Relaxed structures from a DFT study of atomic I adsorbed on Ru(0001) precovered with 1.3 cod per nm²

They can include metastable forms and reference structures, such as a clean host or a free molecule. Learned potentials proposed many of the starting structures, and made any amorphous part.

A slab (C16H24IRu100), relaxed in rev-vdW-DF2 with the first 50 atoms held:
141
Lattice="13.5531 0 0 -6.7765 11.7373 0 0 0 25" pbc="T T F"
Ru 0 1.565 6
Ru 2.711 1.565 6
Ru 5.421 1.565 6
Ru 8.132 1.565 6
Ru 10.842 1.565 6
Ru -1.355 3.912 6
Ru 1.355 3.912 6
Ru 4.066 3.912 6
Ru 6.777 3.912 6
Ru 9.487 3.912 6
Ru -2.711 6.26 6
Ru 0 6.26 6
Ru 2.711 6.26 6
Ru 5.421 6.26 6
Ru 8.132 6.26 6
Ru -4.066 8.607 6
Ru -1.355 8.607 6
Ru 1.355 8.607 6
Ru 4.066 8.607 6
Ru 6.776 8.607 6
Ru -5.421 10.955 6
Ru -2.711 10.955 6
Ru 0 10.955 6
Ru 2.711 10.955 6
Ru 5.421 10.955 6
Ru 1.355 0.782 8.138
Ru 4.066 0.782 8.138
Ru 6.777 0.782 8.138
Ru 9.487 0.782 8.138
Ru 12.198 0.782 8.138
Ru 0 3.13 8.138
Ru 2.711 3.13 8.138
Ru 5.421 3.13 8.138
Ru 8.132 3.13 8.138
Ru 10.843 3.13 8.138
Ru -1.355 5.477 8.138
Ru 1.355 5.477 8.138
Ru 4.066 5.477 8.138
Ru 6.777 5.477 8.138
Ru 9.487 5.477 8.138
Ru -2.711 7.825 8.138
Ru 0 7.825 8.138
Ru 2.711 7.825 8.138
Ru 5.421 7.825 8.138
Ru 8.132 7.825 8.138
Ru -4.066 10.172 8.138
Ru -1.355 10.172 8.138
Ru 1.355 10.172 8.138
Ru 4.066 10.172 8.138
Ru 6.777 10.172 8.138
Ru 0.003 1.57 10.261
Ru 2.709 1.55 10.265
Ru 5.42 1.571 10.266
Ru 8.143 1.564 10.277
Ru 10.843 1.585 10.269
Ru -1.368 3.891 10.266
Ru 1.364 3.922 10.28
Ru 4.067 3.928 10.273
Ru 6.769 3.914 10.275
Ru 9.504 3.901 10.263
Ru -2.707 6.249 10.275
Ru 2.73 6.245 10.276
Ru 5.41 6.247 10.268
Ru -0.003 6.26 10.277
Ru 8.128 6.263 10.27
Ru -4.071 8.603 10.259
Ru -1.357 8.614 10.271
Ru 1.356 8.603 10.274
Ru 4.062 8.603 10.265
Ru 6.791 8.61 10.27
Ru -2.708 10.95 10.278
Ru 5.423 10.941 10.254
Ru -5.428 10.96 10.275
Ru -0.003 10.953 10.256
Ru 2.719 10.959 10.271
Ru 1.391 0.763 12.319
Ru 4.041 0.778 12.316
Ru 6.764 0.797 12.349
Ru 9.49 0.758 12.314
Ru 5.466 3.089 12.323
Ru -1.329 5.537 12.32
Ru 9.508 5.515 12.35
Ru -2.71 7.834 12.318
Ru -0.018 7.793 12.321
Ru 8.177 7.842 12.325
Ru 2.692 7.876 12.323
Ru -4.09 10.164 12.334
Ru 4.066 10.167 12.31
Ru 6.77 10.171 12.323
Ru 12.213 0.742 12.359
Ru 0.006 3.132 12.351
Ru 2.715 3.095 12.353
Ru 8.133 3.096 12.357
Ru 1.354 5.526 12.37
Ru 6.763 5.462 12.362
Ru 5.4 7.864 12.358
Ru -1.372 10.158 12.355
Ru 1.393 10.158 12.355
Ru 10.856 3.134 12.822
Ru 4.071 5.47 12.825
H 12.419 0.831 14.2
H -0.052 2.825 14.239
H 2.537 3.186 14.206
H 8.165 3.413 14.227
H 9.278 5.43 14.189
H 6.752 5.808 14.216
H 5.656 7.806 14.183
C 11.66 1.724 14.325
C 3.277 4.087 14.338
C 10.017 4.524 14.328
H 1.425 5.185 14.255
C 4.901 6.901 14.319
C -1.187 2.989 14.408
C 9.305 3.263 14.397
C 2.557 5.346 14.419
C 5.61 5.639 14.393
I -0.006 10.935 14.589
H 10.164 0.333 14.92
H 4.79 2.713 14.924
H -2.068 5.918 14.97
H 3.425 8.292 14.952
C 10.606 1.265 15.321
C 4.336 3.636 15.331
C -2.502 4.975 15.348
C 3.865 7.353 15.334
C 9.495 2.295 15.562
C -1.38 3.953 15.576
C 5.433 4.681 15.569
C 2.745 6.328 15.571
H 8.547 1.766 15.744
H 1.797 6.867 15.73
H 6.388 4.164 15.761
H -0.435 4.492 15.755
H 11.094 0.981 16.275
H 3.856 3.343 16.287
H -3.005 5.227 16.303
H 4.367 7.614 16.287
H 9.702 2.886 16.472
H -1.571 3.357 16.485
H 5.218 5.277 16.472
H 2.935 5.748 16.491

A slab (C16H24IRu100), relaxed in rev-vdW-DF2 with the first 50 atoms held:
141
Lattice="13.5531 0 0 -6.7765 11.7373 0 0 0 25" pbc="T T F"
Ru 0 1.565 6
Ru 2.711 1.565 6
Ru 5.421 1.565 6
Ru 8.132 1.565 6
Ru 10.842 1.565 6
Ru -1.355 3.912 6
Ru 1.355 3.912 6
Ru 4.066 3.912 6
Ru 6.777 3.912 6
Ru 9.487 3.912 6
Ru -2.711 6.26 6
Ru 0 6.26 6
Ru 2.711 6.26 6
Ru 5.421 6.26 6
Ru 8.132 6.26 6
Ru -4.066 8.607 6
Ru -1.355 8.607 6
Ru 1.355 8.607 6
Ru 4.066 8.607 6
Ru 6.776 8.607 6
Ru -5.421 10.955 6
Ru -2.711 10.955 6
Ru 0 10.955 6
Ru 2.711 10.955 6
Ru 5.421 10.955 6
Ru 1.355 0.782 8.138
Ru 4.066 0.782 8.138
Ru 6.777 0.782 8.138
Ru 9.487 0.782 8.138
Ru 12.198 0.782 8.138
Ru 0 3.13 8.138
Ru 2.711 3.13 8.138
Ru 5.421 3.13 8.138
Ru 8.132 3.13 8.138
Ru 10.843 3.13 8.138
Ru -1.355 5.477 8.138
Ru 1.355 5.477 8.138
Ru 4.066 5.477 8.138
Ru 6.777 5.477 8.138
Ru 9.487 5.477 8.138
Ru -2.711 7.825 8.138
Ru 0 7.825 8.138
Ru 2.711 7.825 8.138
Ru 5.421 7.825 8.138
Ru 8.132 7.825 8.138
Ru -4.066 10.172 8.138
Ru -1.355 10.172 8.138
Ru 1.355 10.172 8.138
Ru 4.066 10.172 8.138
Ru 6.777 10.172 8.138
Ru -2.703 10.963 10.25
Ru -0.002 1.577 10.28
Ru 2.729 1.563 10.278
Ru 5.414 1.561 10.279
Ru 8.122 1.555 10.269
Ru 10.837 1.564 10.273
Ru -1.357 3.934 10.265
Ru 1.355 3.92 10.281
Ru 4.062 3.915 10.27
Ru 6.777 3.921 10.261
Ru 9.491 3.923 10.284
Ru -2.688 6.256 10.277
Ru -0.018 6.255 10.261
Ru 2.712 6.268 10.269
Ru 5.422 6.265 10.267
Ru 8.135 6.267 10.278
Ru -4.073 8.617 10.282
Ru -1.356 8.602 10.278
Ru 1.37 8.617 10.268
Ru 4.076 8.608 10.274
Ru 6.775 8.599 10.27
Ru -5.403 10.959 10.28
Ru -0.005 10.966 10.252
Ru 2.704 10.961 10.273
Ru 5.424 10.951 10.271
Ru 1.343 0.814 12.327
Ru 9.523 0.775 12.319
Ru 12.181 0.753 12.34
Ru 8.131 3.13 12.331
Ru 2.704 3.156 12.319
Ru 5.406 3.176 12.325
Ru 1.423 5.471 12.325
Ru 4.041 5.5 12.329
Ru 6.801 5.518 12.325
Ru 9.421 5.487 12.33
Ru 0.033 7.837 12.348
Ru 2.746 7.842 12.332
Ru 5.418 7.8 12.338
Ru 8.122 7.824 12.334
Ru 6.784 10.148 12.345
Ru -4.041 10.151 12.331
Ru -1.339 10.18 12.314
Ru 1.377 10.152 12.312
Ru 4.032 10.165 12.329
Ru 10.8 3.146 12.355
Ru 0.048 3.173 12.362
Ru -2.745 7.815 12.367
Ru 4.066 0.806 12.504
Ru 6.819 0.802 12.455
Ru -1.349 5.482 12.834
H 11.018 2.948 14.185
H -0.25 3.005 14.229
H 5.408 3.642 14.192
H -0.122 7.955 14.196
C 6.956 2.019 14.287
H 7.894 2.663 14.312
C -2.134 4.05 14.331
C -0.538 6.866 14.337
H -2.433 7.906 14.26
H -1.197 9.932 14.282
C -0.686 4.064 14.399
C -1.988 6.855 14.425
C -2.723 11.522 14.446
H -3.632 10.876 14.494
C 7.288 0.638 14.564
I 6.728 11.678 14.604
H 8.375 0.477 14.663
C 3.758 1.172 14.655
H 2.687 1.367 14.78
C 5.81 2.812 14.882
H 1.415 6.282 14.941
H 9.478 4.627 14.97
C -1.536 10.753 14.995
C 0.386 6.188 15.336
C 10.511 4.714 15.353
C 4.583 2.136 15.49
C -0.257 11.44 15.484
H 6.253 3.481 15.649
C 0.063 4.705 15.563
C -2.722 6.197 15.59
H 1.003 4.153 15.724
H 0.436 10.618 15.736
H 3.91 2.965 15.771
H -3.662 6.742 15.767
H -1.917 10.132 15.833
H 10.542 4.147 16.306
H 0.374 6.745 16.295
H 6.314 0.216 16.44
H 4.863 1.65 16.441
H -0.54 4.571 16.479
H -2.109 6.323 16.499

A slab (C16H24IRu100), relaxed in rev-vdW-DF2 with the first 50 atoms held:
141
Lattice="13.5531 0 0 -6.7765 11.7373 0 0 0 25" pbc="T T F"
Ru 0 1.565 6
Ru 2.711 1.565 6
Ru 5.421 1.565 6
Ru 8.132 1.565 6
Ru 10.842 1.565 6
Ru -1.355 3.912 6
Ru 1.355 3.912 6
Ru 4.066 3.912 6
Ru 6.777 3.912 6
Ru 9.487 3.912 6
Ru -2.711 6.26 6
Ru 0 6.26 6
Ru 2.711 6.26 6
Ru 5.421 6.26 6
Ru 8.132 6.26 6
Ru -4.066 8.607 6
Ru -1.355 8.607 6
Ru 1.355 8.607 6
Ru 4.066 8.607 6
Ru 6.776 8.607 6
Ru -5.421 10.955 6
Ru -2.711 10.955 6
Ru 0 10.955 6
Ru 2.711 10.955 6
Ru 5.421 10.955 6
Ru 1.355 0.782 8.138
Ru 4.066 0.782 8.138
Ru 6.777 0.782 8.138
Ru 9.487 0.782 8.138
Ru 12.198 0.782 8.138
Ru 0 3.13 8.138
Ru 2.711 3.13 8.138
Ru 5.421 3.13 8.138
Ru 8.132 3.13 8.138
Ru 10.843 3.13 8.138
Ru -1.355 5.477 8.138
Ru 1.355 5.477 8.138
Ru 4.066 5.477 8.138
Ru 6.777 5.477 8.138
Ru 9.487 5.477 8.138
Ru -2.711 7.825 8.138
Ru 0 7.825 8.138
Ru 2.711 7.825 8.138
Ru 5.421 7.825 8.138
Ru 8.132 7.825 8.138
Ru -4.066 10.172 8.138
Ru -1.355 10.172 8.138
Ru 1.355 10.172 8.138
Ru 4.066 10.172 8.138
Ru 6.777 10.172 8.138
Ru 0.003 1.568 10.286
Ru 2.715 1.563 10.27
Ru 5.439 1.551 10.261
Ru 8.119 1.553 10.262
Ru 10.85 1.573 10.262
Ru -1.353 3.922 10.275
Ru 1.356 3.934 10.269
Ru 4.069 3.92 10.273
Ru 6.789 3.902 10.268
Ru 9.488 3.907 10.269
Ru -2.708 6.264 10.265
Ru 0.018 6.256 10.261
Ru 2.697 6.252 10.281
Ru 5.417 6.263 10.27
Ru 8.134 6.262 10.268
Ru -4.075 8.603 10.268
Ru -1.362 8.615 10.263
Ru 1.355 8.595 10.28
Ru 4.074 8.614 10.271
Ru 6.779 8.595 10.271
Ru 2.713 10.95 10.264
Ru -5.42 10.95 10.267
Ru -2.7 10.958 10.273
Ru 0.011 10.98 10.265
Ru 5.41 10.951 10.277
Ru 4.065 0.743 12.347
Ru 1.382 0.752 12.332
Ru 9.51 0.793 12.348
Ru 12.185 0.803 12.344
Ru 2.73 3.158 12.338
Ru 8.157 3.192 12.325
Ru 10.845 3.159 12.318
Ru -1.418 5.472 12.323
Ru 4.144 5.47 12.328
Ru 6.778 5.49 12.324
Ru 9.5 5.464 12.331
Ru -2.738 7.844 12.325
Ru 5.433 7.816 12.332
Ru 8.142 7.799 12.331
Ru -4.042 10.136 12.318
Ru -1.394 10.114 12.316
Ru 4.061 10.134 12.321
Ru 6.776 10.148 12.346
Ru -0.045 3.174 12.362
Ru 5.475 3.153 12.352
Ru -0.036 7.822 12.353
Ru 2.743 7.83 12.369
Ru 1.363 10.168 12.353
Ru 6.784 0.771 12.824
Ru 1.372 5.476 12.83
H 9.558 0.589 14.189
H 4.011 0.987 14.186
H 0.245 3.014 14.238
H 2.522 2.971 14.172
H 5.191 2.959 14.219
H 0.139 7.98 14.19
H 1.602 10.382 14.245
C 5.165 0.806 14.332
C 8.404 0.791 14.325
C 2.125 4.069 14.335
C 0.541 6.881 14.329
H 2.432 7.919 14.261
C 5.895 2.057 14.395
C 0.677 4.072 14.403
C 1.988 6.866 14.423
C 0.892 11.28 14.414
I 6.799 11.691 14.593
H 8.871 2.776 14.926
H -1.417 6.31 14.933
H 4.067 4.654 14.976
H -2.079 10.575 14.979
C 8.277 1.932 15.322
C -0.388 6.209 15.326
C 3.033 4.729 15.36
C -1.484 11.427 15.355
C 6.831 2.393 15.552
C -0.079 4.723 15.558
C 2.712 6.211 15.596
C -0.036 10.972 15.586
H 6.824 3.484 15.706
H -1.025 4.179 15.708
H 3.65 6.756 15.782
H -0.026 9.887 15.776
H 4.822 0 16.31
H 8.755 1.644 16.279
H 3.009 4.162 16.312
H -0.371 6.765 16.285
H 6.419 1.942 16.473
H 0.514 4.586 16.479
H 2.089 6.337 16.499
H 0.384 11.447 16.49

A slab (C16H24IRu100), relaxed in rev-vdW-DF2 with the first 50 atoms held:
141
Lattice="13.5531 0 0 -6.7765 11.7373 0 0 0 25" pbc="T T F"
Ru 0 1.565 6
Ru 2.711 1.565 6
Ru 5.421 1.565 6
Ru 8.132 1.565 6
Ru 10.842 1.565 6
Ru -1.355 3.912 6
Ru 1.355 3.912 6
Ru 4.066 3.912 6
Ru 6.777 3.912 6
Ru 9.487 3.912 6
Ru -2.711 6.26 6
Ru 0 6.26 6
Ru 2.711 6.26 6
Ru 5.421 6.26 6
Ru 8.132 6.26 6
Ru -4.066 8.607 6
Ru -1.355 8.607 6
Ru 1.355 8.607 6
Ru 4.066 8.607 6
Ru 6.776 8.607 6
Ru -5.421 10.955 6
Ru -2.711 10.955 6
Ru 0 10.955 6
Ru 2.711 10.955 6
Ru 5.421 10.955 6
Ru 1.355 0.782 8.138
Ru 4.066 0.782 8.138
Ru 6.777 0.782 8.138
Ru 9.487 0.782 8.138
Ru 12.198 0.782 8.138
Ru 0 3.13 8.138
Ru 2.711 3.13 8.138
Ru 5.421 3.13 8.138
Ru 8.132 3.13 8.138
Ru 10.843 3.13 8.138
Ru -1.355 5.477 8.138
Ru 1.355 5.477 8.138
Ru 4.066 5.477 8.138
Ru 6.777 5.477 8.138
Ru 9.487 5.477 8.138
Ru -2.711 7.825 8.138
Ru 0 7.825 8.138
Ru 2.711 7.825 8.138
Ru 5.421 7.825 8.138
Ru 8.132 7.825 8.138
Ru -4.066 10.172 8.138
Ru -1.355 10.172 8.138
Ru 1.355 10.172 8.138
Ru 4.066 10.172 8.138
Ru 6.777 10.172 8.138
Ru 2.719 1.569 10.244
Ru 0.014 1.57 10.279
Ru 5.418 1.579 10.251
Ru 8.115 1.577 10.254
Ru 10.85 1.563 10.267
Ru -1.356 3.912 10.274
Ru 1.369 3.91 10.293
Ru 4.062 3.908 10.28
Ru 6.769 3.914 10.289
Ru 9.491 3.912 10.273
Ru -2.716 6.262 10.275
Ru 0.005 6.259 10.276
Ru 2.709 6.268 10.275
Ru 5.427 6.261 10.267
Ru 8.127 6.258 10.275
Ru -4.064 8.607 10.275
Ru -1.355 8.606 10.26
Ru 1.362 8.619 10.281
Ru 4.068 8.632 10.265
Ru 6.774 8.617 10.27
Ru -2.71 10.949 10.271
Ru 2.732 10.945 10.27
Ru -5.426 10.963 10.281
Ru 0.005 10.97 10.273
Ru 5.397 10.953 10.27
Ru 1.377 0.78 12.348
Ru 4.084 0.773 12.321
Ru 6.771 0.786 12.303
Ru 8.182 3.123 12.314
Ru -0.039 3.158 12.323
Ru 10.847 3.162 12.329
Ru -1.352 5.438 12.324
Ru 1.334 5.497 12.326
Ru 4.045 5.481 12.313
Ru 6.81 5.488 12.339
Ru 9.484 5.469 12.334
Ru 8.149 7.827 12.323
Ru -4.114 10.169 12.314
Ru -1.333 10.192 12.346
Ru 1.332 10.199 12.313
Ru 6.846 10.171 12.324
Ru 9.46 0.808 12.357
Ru 12.226 0.795 12.369
Ru -2.735 7.816 12.36
Ru 0.005 7.817 12.352
Ru 2.679 7.845 12.366
Ru 5.479 7.845 12.352
Ru 2.698 3.154 12.464
Ru 5.46 3.169 12.481
Ru 4.075 10.181 12.826
H 4.182 0.323 14.19
H 11.92 0.902 14.247
H 9.654 0.956 14.199
H 2.959 7.73 14.232
H 5.292 7.675 14.18
H 1.72 1.297 14.349
C 2.643 1.953 14.311
H 3.964 5.763 14.267
C 4.868 8.767 14.325
C 3.268 11.589 14.328
C 5.536 4.212 14.402
H 6.445 4.868 14.447
C 3.42 8.784 14.4
C 4.718 11.571 14.405
C 5.866 2.824 14.6
C 2.311 3.328 14.599
I -1.388 8.619 14.593
H 6.948 2.657 14.716
H 1.229 3.486 14.724
C 3.813 1.169 14.879
H 1.318 10.989 14.933
C 4.351 4.96 14.978
H 6.811 9.33 14.973
C 5.777 9.435 15.346
C 2.348 10.91 15.33
C 5.07 1.839 15.443
C 3.102 4.252 15.509
C 2.687 9.433 15.572
C 5.465 10.922 15.567
H 3.396 0.518 15.677
H 5.754 1.004 15.68
H 6.41 11.466 15.724
H 2.413 5.064 15.804
H 4.743 5.606 15.792
H 1.758 8.876 15.765
H 5.735 8.878 16.305
H 2.354 11.475 16.284
H 4.83 2.304 16.416
H 3.349 3.724 16.447
H 3.312 9.32 16.476
H 4.866 11.065 16.484

A slab (C16H24Ru100), relaxed in rev-vdW-DF2 with the first 50 atoms held:
140
Lattice="13.5531 0 0 -6.7765 11.7373 0 0 0 25" pbc="T T F"
Ru 0 1.565 6
Ru 2.711 1.565 6
Ru 5.421 1.565 6
Ru 8.132 1.565 6
Ru 10.842 1.565 6
Ru -1.355 3.912 6
Ru 1.355 3.912 6
Ru 4.066 3.912 6
Ru 6.777 3.912 6
Ru 9.487 3.912 6
Ru -2.711 6.26 6
Ru 0 6.26 6
Ru 2.711 6.26 6
Ru 5.421 6.26 6
Ru 8.132 6.26 6
Ru -4.066 8.607 6
Ru -1.355 8.607 6
Ru 1.355 8.607 6
Ru 4.066 8.607 6
Ru 6.776 8.607 6
Ru -5.421 10.955 6
Ru -2.711 10.955 6
Ru 0 10.955 6
Ru 2.711 10.955 6
Ru 5.421 10.955 6
Ru 1.355 0.782 8.138
Ru 4.066 0.782 8.138
Ru 6.777 0.782 8.138
Ru 9.487 0.782 8.138
Ru 12.198 0.782 8.138
Ru 0 3.13 8.138
Ru 2.711 3.13 8.138
Ru 5.421 3.13 8.138
Ru 8.132 3.13 8.138
Ru 10.843 3.13 8.138
Ru -1.355 5.477 8.138
Ru 1.355 5.477 8.138
Ru 4.066 5.477 8.138
Ru 6.777 5.477 8.138
Ru 9.487 5.477 8.138
Ru -2.711 7.825 8.138
Ru 0 7.825 8.138
Ru 2.711 7.825 8.138
Ru 5.421 7.825 8.138
Ru 8.132 7.825 8.138
Ru -4.066 10.172 8.138
Ru -1.355 10.172 8.138
Ru 1.355 10.172 8.138
Ru 4.066 10.172 8.138
Ru 6.777 10.172 8.138
Ru -2.702 10.959 10.245
Ru 0.004 1.567 10.272
Ru 2.727 1.559 10.267
Ru 5.413 1.562 10.278
Ru 8.122 1.557 10.266
Ru 10.844 1.56 10.269
Ru -1.36 3.93 10.265
Ru 1.349 3.921 10.285
Ru 4.063 3.917 10.267
Ru 6.776 3.921 10.264
Ru 9.488 3.92 10.287
Ru -2.687 6.254 10.28
Ru -0.018 6.252 10.261
Ru 2.712 6.268 10.272
Ru 5.423 6.265 10.265
Ru 8.131 6.268 10.276
Ru -4.076 8.618 10.288
Ru -1.358 8.602 10.277
Ru 1.371 8.618 10.269
Ru 4.074 8.606 10.272
Ru 6.773 8.609 10.273
Ru -5.409 10.963 10.283
Ru -0.002 10.965 10.255
Ru 2.703 10.961 10.274
Ru 5.428 10.956 10.272
Ru 12.207 0.732 12.333
Ru 1.32 0.807 12.322
Ru 9.543 0.776 12.322
Ru 2.698 3.145 12.314
Ru 8.13 3.129 12.331
Ru 5.4 3.174 12.328
Ru 1.425 5.47 12.328
Ru 4.043 5.497 12.329
Ru 6.799 5.515 12.327
Ru 9.416 5.488 12.33
Ru 0.034 7.834 12.347
Ru 2.746 7.843 12.332
Ru 5.426 7.817 12.341
Ru 8.11 7.838 12.339
Ru -4.074 10.17 12.34
Ru -1.336 10.177 12.313
Ru 1.378 10.154 12.313
Ru 4.067 10.184 12.335
Ru 6.779 10.182 12.339
Ru 0.047 3.14 12.378
Ru 10.804 3.136 12.359
Ru -2.745 7.809 12.364
Ru 4.051 0.798 12.483
Ru 6.815 0.798 12.46
Ru -1.352 5.478 12.827
H 11.012 2.933 14.179
H -0.267 2.958 14.226
H 5.325 3.602 14.199
H -0.115 7.935 14.196
C 6.889 1.992 14.315
H 7.809 2.651 14.348
C -2.132 4.038 14.32
C -0.534 6.847 14.333
H -2.43 7.888 14.258
H -1.2 9.891 14.251
C -0.684 4.039 14.384
C -1.984 6.837 14.425
H -3.674 10.794 14.437
C -2.768 11.454 14.395
C 7.23 0.616 14.584
C 3.678 1.098 14.617
H 8.314 0.462 14.698
H 2.597 1.262 14.741
C 5.716 2.764 14.888
H 1.419 6.258 14.931
H 9.483 4.609 14.976
C -1.579 10.702 14.96
C 0.391 6.161 15.326
C 10.519 4.697 15.352
C 4.476 2.077 15.464
C 0.072 4.676 15.546
C -0.326 11.409 15.486
C -2.717 6.179 15.59
H 3.788 2.902 15.72
H 6.132 3.427 15.675
H 1.014 4.126 15.697
H -3.656 6.724 15.769
H -1.968 10.061 15.78
H 0.37 10.598 15.761
H 10.557 4.127 16.302
H 0.381 6.712 16.289
H 6.209 0.185 16.434
H 4.734 1.601 16.427
H -0.524 4.536 16.465
H -2.102 6.305 16.499
